rhombohedral ZrTa4C5 [R-3m, No. 166] by r2SCAN => average volume per atom 11.4 Å3/atom
K2PdTe [P63/mmc] by PBE => volumetric mass density 4.17 g/cm3, atomization energy per atom 2.52 eV atom⁻¹, total density of states (TDOS) at EF 0.04 per eV per atom
SrCdSiS4 [I-4] by r2SCAN+rVV10 => calculated minimum direct band gap 2.73 eV
orthorhombic NiO2 [Pnnm, No. 58], treated as non-magnetic by r2SCAN+U => average volume per atom 8.5 Å3/atom
marcasite RuP2 by HSE06 => calculated minimum direct band gap 1.81 eV, volumetric mass density 6.33 g/cm3, formation energy ΔEcp relative to the most competing phases -86 meV per atom [observed: density 6.26 g/cm³ (loellingite, 298 K)]
orthorhombic VBr2Cl [Fddd, No. 70] by r2SCAN+U+rVV10 => ΔEf -1.19 eV atom⁻¹
tetragonal Pb(BF4)F [P4/nmm, No. 129] by r2SCAN => average volume per atom 18.1 Å3/atom
hexagonal SrGaSi [P-6m2, No. 187] by PBE => average volume per atom 24.2 Å3/atom
orthorhombic W2Co3Be [Cmcm, No. 63], treated as non-magnetic by r2SCAN => ΔEf 0.03 eV atom⁻¹
orthorhombic NOI [Pnma, No. 62] by r2SCAN+D4 => average volume per atom 24.4 Å3/atom
tetragonal RbCrS [P4/nmm, No. 129] by r2SCAN => ΔEf -0.81 eV atom⁻¹
hexagonal Sr2LaCu6 [P6/mmm, No. 191] by r2SCAN => shear modulus of elasticity 19.9 GPa, Young's modulus (Y) 53.6 GPa